Q: What does rev-vdW-DF2 give for the band of the bend of OH bonded to Si (mixed with the Si-O stretch of OH bonded to Si; motion of the slab's own bonds; the 2nd highest in wavenumber of 3 such; one mode per cell) at the reacting site before the step O-H* + O-Si(nPr)Cl2* → (O)2Si(nPr)Cl* + HCl (earlier: Si(nPr)Cl3 binds at O-H and loses Cl as HCl) on amorphous SiO₂ with 4.1 OH/nm² (cell area 1.5 nm²) (remark: not checked against measurements; one small patch, and a learned potential made the glass)?
A: The infrared intensity (per cell, field normal to the surface) is 0.0 km/mol.

Q: What does r2SCAN+rVV10 give for the band of the rock of NH2 bonded to Si (3 modes per cell) at the reacting site after the step N-H* + SiMe3(NMe2) → N-SiMe2(NMe2)* + CH4 on β-Si₃N₄(0001) (NH₂: 6.0 nm⁻², NH: 6.0 nm⁻²) (cell area 1.5 nm²) (remark: not checked against measurements; the product may have lower forms)?
A: The infrared intensity (per cell, field normal to the surface) is 18 km/mol.

Task: estimate the r2SCAN+rVV10 result for the band of the antisymmetric Ge-H stretch of GeH3 bonded to Ge (2 modes per cell) at the reacting site after the step Ge2H6(g) → Ge2H5* + H* (at the two atoms of one dimer (bare Si and bare Si)) on otherwise H-passivated Si(001)-(2×1) surface (cell area 2.4 nm²) (remark: not checked against measurements; the product may have lower forms).
Answer: infrared intensity (per cell, field normal to the surface) 72 km/mol

Task: estimate the PBEsol result for the band of the scissor of SiH2 bonded to two O (one mode per cell) at the reacting site after the step O-H* + O-SiH2(NEt2)* → (O)2SiH2* + HNEt2 (earlier: SiH2(NEt2)2 binds at O-H and loses NEt2 as HNEt2) on amorphous InGaZnO₄ with 6.9 OH/nm² (cell area 1.2 nm²) (remark: not checked against measurements; one small patch, and a learned potential made the glass; the product may have lower forms).
Answer: infrared intensity (per cell, field normal to the surface) 70 km/mol